DFT results

formula & symmetry & case & functional & result \\
\hline
HfZrVS$_{6}$ & R3, No. 146 & keeping the HfZrVSe$_{6}$ lattice & SCAN+rVV10 & DOS within ~0.2 eV of E$_{F}$ 0.397 states/eV per atom; spin polarisation in the vicinity of the Fermi level 94.71 %; maximum atom-resolved spin moment 1.231 μ_B \\
Co$_{2}$Ag$_{3}$Al$_{2}$ & C2/m, No. 12 & (001) plane strained biaxially by -0.8% & WC & DOS within ~0.2 eV of E$_{F}$ 0.688 states/eV per atom \\